Simulation summary

formula, symmetry, method, result
orthorhombic Sb₂O₂(SeO₃), "Aem2, no. 39", HSE06, computed minimum vertical gap between the valence and conduction bands 3.90 eV; computed E_gap with SO coupling 3.71 eV
tetragonal Rh₂Pt₃, "I4/mmm, no. 139", r2SCAN, enthalpy of formation -0.03 eV atom⁻¹